Calculated properties

Task: estimate the r2SCAN result for PdGaSb (F-43m, No. 216).
Answer: net magnetic moment 0.00 μB/atom

Q: What does r2SCAN give for Au3TlSi (P4/nmm, No. 129)?
A: The net magnetic moment is 0.00 μB/atom.

Task: estimate the r2SCAN result for CrGa4 (Im-3m, No. 229).
Answer: net magnetic moment 0.00 μB/atom

Task: estimate the r2SCAN+rVV10 result for Tl4WMoO8 (P1, No. 1).
Answer: net magnetic moment 0.00 μB/atom

Q: What does r2SCAN+rVV10 give for Hg2PCl2 (C2/m, No. 12)?
A: The net magnetic moment is 0.00 μB/atom.

Q: What does optB86b-vdW give for 1T-titanium diselenide?
A: The net magnetic moment is 0.00 μB/atom.

Q: What does r2SCAN give for LiHgS (I4/mmm)?
A: The net magnetic moment is 0.00 μB/atom.

Task: estimate the r2SCAN result for Pb6Sn(CO3)7 (P63, No. 173).
Answer: net magnetic moment 0.00 μB/atom